Simulation summary

- V_Se+O near the a-Al₂O₃/1L-WSe₂ interface, at a depth of 1.6 Å in single-layer WSe₂ from interface 1: HSE06+D3(BJ) (remark: one site in one model; one charge is only metastable; includes a wider rearrangement of the stack; this method missed its lab check) 0/-1 transition energy above the valence-band top of single-layer WSe₂ 1.88 eV